First-principles data

A Se antisite on the Bi site (Se(Bi)) in stibnite-type BiSbSe3 (Δμ at the growth limit of lowest defect ΔHf) was studied in r2SCAN+rVV10 with HSE06 band edges, where its formation energy with Fermi level in mid gap equals 0.59 eV.